First-principles data

hexagonal GaSe (gallium monoselenide) in P63/mmc; MS2; average DOS within approximately ±0.2 eV of the Fermi level: 0.321 states/eV per atom
theta-aluminum(III) oxide, (001) slab, 5.5 Å film; PBE; ionization energy: 6.54 eV
monoclinic LiCrO2 (lithium chromite) in C2/m, N on the O site, 1 in 16; r2SCAN; total magnetic moment per cell: 1 μB; maximum spin magnetic moment on a single atom: 2.393 μB
NbCrN in P4/nmm, Bi substituting for Nb, 25% Bi; r2SCAN; a-axis lattice constant: 3.068 angstrom; unit cell dimension c: 7.571 angstrom; mean distance between the dopant and its 5 nearest neighbours: 2.371 angstrom; change in cell volume per atom: 7.149 %
monoclinic ZnCdMg2O4 in Pm, neutral O-site vacancy (next to 1 Cd, 1 Mg and 2 Zn), under +0.8% of biaxial strain in the (001) plane (on the ordered crystal's own axes), 32-atom cell; PBEsol; average outward displacement of the defect's nearest neighbors: -0.083 angstrom; maximum displacement of a host atom from its unrelaxed position: 0.497 angstrom
trigonal Nb2Hf in P-3m1, (11-20) slab, 4.7 Å film; r2SCAN+rVV10 (remark: doubtful: it includes the strain energy of another functional's geometry); E_surf: 2.21 J m⁻²
MoPt2-type Pt2V, (001) slab, 16.8 Å film; PET-MAD-S 1.6 (machine-learned potential); E_surf: 2.15 J m⁻²
HfSn3O8 in Cmmm, (010) surface, 3.4 Å film; PBE; E_surf: 1.68 J m⁻²
Al5P4As in R3m, neutral P vacancy (site 1 of 4), 30-atom cell; PBE (remark: doubtful); total magnetic moment per cell: 0.334 μB; maximum spin magnetic moment on a single atom: 0.024 μB
TiTaSi4 in P21/m, (010) surface, 7.1 Å film; PET-OMAD-S (machine-learned potential); E_surf: 1.73 J m⁻²
Zn2NiPt, film, in (110) orientation,, about 9 Å thick ({101} on the underlying tetragonal axes), with Pd for the outermost Ni; PBEsol; theoretical E_gap: 0.00 eV
rhombohedral KRbH2 in R-3m, (11-20) slab, 6.2 Å film; PET-OMAD-S (machine-learned potential); E_surf: 0.28 J m⁻²
monoclinic ZrW2TaSe6S2 in Pm; LDA (remark: doubtful: it includes the strain energy of another functional's geometry); excess enthalpy over a mechanical mixture of Pmm2 TaW2ZrS8 and Pmm2 TaW2ZrSe8: 7.273 meV per atom
CdHgSeTe in R3m, (11-20) surface, 6.7 Å film; PBEsol; ionization energy: 5.26 eV
tetragonal NbZrO4 in P-4m2, P on the O site (next to 2 Nb), 1 in 16; PBEsol; average DOS within approximately ±0.4 eV of the Fermi level: 0.284 states/eV per atom
rhombohedral Al2NP in R3m, (11-20) slab, 3.4 Å film; PBEsol; E_surf: 0.53 J m⁻²
MgInAl2Si2 in Pmn21, (100) surface, 6.0 Å film; PBE; electron work function: 4.11 eV
cubic Si (elemental silicon) in Ia-3, substitutional Ga dopant, 1 in 32; PET-OMAD-S (machine-learned potential); substitution energy: 0.25 eV
B2 TlCa; WC; average DOS within approximately ±0.4 eV of the Fermi level: 0.506 states/eV per atom
monoclinic Al4As2PSb in Cm; LAK (remark: doubtful: it includes the strain energy of another functional's geometry); formation energy from the elements: -0.49 eV/atom
Ga2SeS in P-6m2, Br substituting for S, 12.5% Br; rev-vdW-DF2; a-axis lattice constant: 3.725 angstrom; unit cell dimension c: 15.81 angstrom; mean distance between the dopant and its 3 nearest neighbours: 2.730 angstrom; change in cell volume per atom: 1.556 %
rock-salt sodium fluoride in Fm-3m, (001) slab, 11.7 Å film; PW91; E_surf: 0.27 J m⁻²
trigonal NbTaN2 in P-3m1, (10-10) slab, 10.1 Å film; PBE; E_surf: 1.55 J m⁻²
monoclinic Pt2GeSi in P21/m; MACE-MPA-0 (machine-learned potential); lowest optical-branch frequency at the BZ center (negative for an imaginary mode): 29.91 cm^-1